Calculated properties

Crystal  Symmetry  Functional  Remark  Volume [Å³ per atom]
Al2CuAu6  Fmmm  EAM (force field)  doubtful: it relaxed to a cell whose proportions differ from the given one's by over 8%  16.5
NiPtFe4  Pmmm  PET-OMat-S (machine-learned potential)  doubtful: it relaxed to a cell whose proportions differ from the given one's by over 8%  12.5
Al3Li2NiZr3  P-62m  r²SCAN  -  16.9
RhCoTi  P2/c  PBEsol  -  12.8
CuNi3  R-3m  MEAM (force field)  -  11.1
RuLi5O4  C2/m  SevenNet-0 (machine-learned potential)  -  10.4
BiLa4Mg4Sb3O2  Amm2  r²SCAN  -  23.7
HgCd2MgTe4  R3m  PBEsol  -  34.0
AuInAg6  P4/mmm  r²SCAN  -  17.9
Ag6Ni3Sb2  C2/m  PBEsol  -  15.9
RaAlSiH  P3m1  PBEsol  -  21.7
GaAl5AsP5  R3  PBEsol  -  20.8